First-principles data

We ran ωB97M-V//r2SCAN+rVV10 on bis(cyclopentadienyl)dihydridomolybdenum adsorbed on a full inhibitor layer of acetic acid (bound by AcOH + OH* → C2H3O2* + H2O; 5.4 per nm²), less one molecule per cell, on a-Al2O3 (7.2 OH/nm²) (1.11 nm² cell) (remark: not checked against measurements; one patch of a glass that a learned potential made; the reference layer relaxed to a lower form; the slab has a lower form) and found that its adsorption energy of the intact molecule, negative when bound is -0.93 eV.

We ran optB88-vdW//r2SCAN+rVV10 on tetrakis(dimethylamido)hafnium adsorbed on a full inhibitor layer of 1,2,4-triazole (bound by triazole + NH2* → C2H2N3* + NH3; 3.4 per nm²) on a-Si3N4 slab terminated by NH2 (4.3 nm⁻²) and NH (4.3 nm⁻²) (1.16 nm² cell) (remark: not checked against measurements; one patch of a glass that a learned potential made; the slab has a lower form) and found that its adsorption energy of the intact molecule, negative when bound is -1.35 eV.

When HfI4 adsorbed on a full inhibitor layer of aniline (bound by aniline → C6H6N* + ½ H2; 2.0 per nm²) on W (110), bare (1.48 nm² cell) is calculated with optB88-vdW//r2SCAN+rVV10 (remark: not checked against measurements; the inhibitors move aside, over an unknown barrier), the adsorption energy of the intact molecule, negative when bound is -2.74 eV.

When tricarbonyl(trimethylenemethane)ruthenium adsorbed on a full inhibitor layer of acetic acid (bound by AcOH + OH* → C2H3O2* + H2O; 4.1 per nm²) on a-TiO2 (4.1 OH/nm²) (1.46 nm² cell) is calculated with ωB97M-V//r2SCAN+rVV10 (remark: not checked against measurements; one patch of a glass that a learned potential made), the adsorption energy of the intact molecule, negative when bound is -0.85 eV.

When methoxytrimethylsilane adsorbed on methylated amorphous SiO2 with 2.8 Si-CH3/nm² and 1.4 OH/nm² (model of SiOCH) (1.45 nm² cell) is calculated with HSE06-D3(BJ)//r2SCAN+rVV10 (remark: not checked against measurements; one patch of a glass that a learned potential made; the slab may have a lower form), the adsorption energy of the intact molecule, negative when bound is -0.97 eV.

We ran r2SCAN+rVV10 on tetrakis(dimethylamido)hafnium adsorbed on a full inhibitor layer of 1,2,4-triazole (bound by triazole → C2H3N3*; 3.8 per nm²) on Ru (0001), bare (1.57 nm² cell) (remark: not checked against measurements) and found that its adsorption energy of the intact molecule, negative when bound is -0.94 eV.

When MoO2Br2 adsorbed on a full inhibitor layer of bis(dimethylamino)dimethylsilane (bound by SiMe2(NMe2)2 → SiC4H12N* + C2H6N*; 1.1 per nm²), less one molecule per cell, on bare TiN(100) (1.78 nm² cell) is calculated with rev-vdW-DF2//r2SCAN+rVV10 (remark: not checked against measurements; its electronic state is in doubt), the adsorption energy of the intact molecule, negative when bound is -4.35 eV.

We ran rev-vdW-DF2//r2SCAN+rVV10 on bis(cyclopentadienyl)ruthenium adsorbed on Cu2O(100) with 5.6 bridging OH per nm² (a model of copper's native oxide) (1.43 nm² cell) (remark: not checked against measurements) and found that its adsorption energy of the intact molecule, negative when bound is -0.66 eV.

We ran r2SCAN+rVV10 on PCl3 adsorbed on a-HfO2 (6.7 OH/nm²) (1.19 nm² cell) (remark: not checked against measurements; one patch of a glass that a learned potential made) and found that its adsorption energy of the intact molecule, negative when bound is -0.79 eV.

When (dimethylamino)trimethylsilane adsorbed on hydroxylated hexagonal La2O3(0001), with 10.0 OH per nm² (1.20 nm² cell) is calculated with r2SCAN+rVV10 (remark: not checked against measurements; the slab has a lower form; the surface has many forms, and lower ones may exist), the adsorption energy of the intact molecule, negative when bound is -0.79 eV.

We ran optB88-vdW//r2SCAN+rVV10 on bis(ethylcyclopentadienyl)ruthenium adsorbed on a full inhibitor layer of diethyl sulfide (bound by Et2S → C4H9S* + ½ H2; 2.7 per nm²), less one molecule per cell, on Cu (111), bare (1.48 nm² cell) (remark: not checked against measurements) and found that its adsorption energy of the intact molecule, negative when bound is -1.18 eV.

When butanethiol adsorbed on clean C54-TiSi2(001) (1.57 nm² cell) is calculated with rev-vdW-DF2//r2SCAN+rVV10 (remark: not checked against measurements; the slab has a lower form), the adsorption energy of the intact molecule, negative when bound is -1.38 eV.

We ran r2SCAN+rVV10 on tricarbonyl(trimethylenemethane)ruthenium adsorbed on a full inhibitor layer of ethanol (bound by EtOH → C2H5O* + ½ H2; 4.2 per nm²) on Pt (111), bare (1.67 nm² cell) (remark: not checked against measurements; the reference layer relaxed to a lower form) and found that its adsorption energy of the intact molecule, negative when bound is -0.52 eV.

We ran HSE06-D3(BJ)//r2SCAN+rVV10 on H2O adsorbed on a full inhibitor layer of (dimethylamino)trimethylsilane (bound by SiMe3(NMe2) + H* → SiC3H9* + C2H7N; 3.9 per nm²) on a-Ta2O5 (4.7 OH/nm²) (1.27 nm² cell) (remark: r2SCAN+rVV10 missed its lab check on layers' densities and losses; one patch of a glass that a learned potential made; the slab has a lower form) and found that its adsorption energy of the intact molecule, negative when bound is -0.66 eV.

When GeCl4 adsorbed on amorphous Si2N2O (1.7 NH2/nm², 3.4 OH/nm², 3.4 NH/nm²) (1.18 nm² cell) is calculated with ωB97M-V//r2SCAN+rVV10 (remark: not checked against measurements; includes a surface proton's move; one patch of a glass that a learned potential made; the slab has a lower form), the adsorption energy of the intact molecule, negative when bound is -0.68 eV.

When MoOCl4 adsorbed on bare NiSi(010) surface, indexed in Pnma with b as the shortest axis (1.13 nm² cell) is calculated with rev-vdW-DF2//r2SCAN+rVV10 (remark: not checked against measurements; the slab has a lower form), the adsorption energy of the intact molecule, negative when bound is -3.64 eV.